First-principles data

tetragonal MnSe (I4̄m2, No. 119), ε_biax = +2% in the (110) plane, all other strains zero / DFT-LDA / average nearest-neighbour interatomic distance: 2.440 Å / shortest center-to-vertex distance in the Se coordination polyhedron: 2.440 Å / maximum first-shell Se–neighbour separation r_max: 2.440 Å
trigonal AgIn₆Ni₃ (P3m1, No. 156), ε_biax = -3.6% in the (112̄0) plane, all other strains zero / GGA-PBEsol / average nearest-neighbour interatomic distance: 2.541 Å / shortest center-to-vertex distance in the Ag coordination polyhedron: 2.682 Å / maximum first-shell Ag–neighbour separation r_max: 2.974 Å
orthorhombic FeLi₂O₃ (Cmc2₁, No. 36), ε_biax = +2% in the (100) plane, all other strains zero / GGA-PBEsol / average nearest-neighbour interatomic distance: 1.827 Å / shortest center-to-vertex distance in the Li coordination polyhedron: 1.982 Å / maximum first-shell Li–neighbour separation r_max: 2.057 Å
Mg2NCl (R-3m), +4.5% shear strain between [11-20] and [1-100] / GGA-PBEsol / average nearest-neighbour interatomic distance: 2.260 Å / shortest center-to-vertex distance in the Mg coordination polyhedron: 2.112 Å / maximum first-shell Mg–neighbour separation r_max: 2.182 Å
rock-salt NTi, +1.5% [111] uniaxial strain, lateral dimensions fixed / GGA-PBEsol / average nearest-neighbour interatomic distance: 2.113 Å / shortest center-to-vertex distance in the Ti coordination polyhedron: 2.113 Å / maximum first-shell Ti–neighbour separation r_max: 2.113 Å
tetragonal ReRh (P4/mmm, No. 123), +2% [110] uniaxial strain, lateral dimensions fixed / GGA-PBE / average nearest-neighbour interatomic distance: 2.722 Å / shortest center-to-vertex distance in the Re coordination polyhedron: 2.722 Å / maximum first-shell Re–neighbour separation r_max: 2.774 Å
15R-CSi (R3m, No. 160), ε_biax = +1.5% in the (0001) plane, all other strains zero / GGA-PBEsol / average nearest-neighbour interatomic distance: 1.898 Å / shortest center-to-vertex distance in the Si coordination polyhedron: 1.895 Å / maximum first-shell Si–neighbour separation r_max: 1.911 Å
Al₂SSe, isolated sheet, lattice parameters set to Ga₂SeS values / GGA-PBEsol / average nearest-neighbour interatomic distance: 2.387 Å / thickness t measured between outermost atomic centres: 4.814 Å / average nearest-neighbor distance at the 4-coordinate Al site: 2.436 Å
GaInS₂, isolated sheet / GGA-PBE / average nearest-neighbour interatomic distance: 2.407 Å / thickness t measured between outermost atomic centres: 4.981 Å / length of lattice vector a: 3.757 Å / unit-cell parameter b: 6.540 Å / average nearest-neighbor distance at the 3-coordinate S site: 2.460 Å
orthorhombic CoCuSi₂ (Pmn2₁, No. 31), lattice parameters set to CoAuSi₂ values / GGA-PBE / average nearest-neighbour interatomic distance: 2.364 Å / average nearest-neighbor distance at the 10-coordinate Cu site: 2.639 Å
VNbMo2 (P2/m), on the lattice of TaNbMo2 / GGA-PBEsol / average nearest-neighbour interatomic distance: 2.733 Å / average nearest-neighbor distance at the 8-coordinate V site: 2.760 Å
hexagonal MoS₄W (P6̄m2, No. 187), ε_biax = +2.25% in the (0001) plane, all other strains zero / PBE+D3(BJ) / average nearest-neighbour interatomic distance: 2.420 Å / shortest center-to-vertex distance in the W coordination polyhedron: 2.423 Å / maximum first-shell W–neighbour separation r_max: 2.423 Å